Calculated properties

- HoNi3B2 (P6/mmm): LDA+U (remark: not the ground state) spin polarisation in the vicinity of the Fermi level 8.42 %, max. atomic spin moment ms 3.969 Bohr magnetons
- CoNiCl6 (P-31m), uniaxially strained by +3% along [0001], zero transverse strain: rev-vdW-DF2 spin polarisation in the vicinity of the Fermi level 97.47 %, max. atomic spin moment ms 0.760 Bohr magnetons, energy difference ΔE with respect to the unstrained lattice 4.683 meV per atom, uniaxial stress (tension positive) 2.692 GPa
- CsTiI3 (P6_3/mmc), (10-10) biaxial strain, ε∥ = +2%, ε⊥ = 0: DFT-r2SCAN spin polarisation in the vicinity of the Fermi level 100 %, max. atomic spin moment ms 1.365 Bohr magnetons
- NaEuAg2Cu2Ge4 (C222): DFT-PBEsol (remark: doubtful) spin polarisation in the vicinity of the Fermi level 43.64 %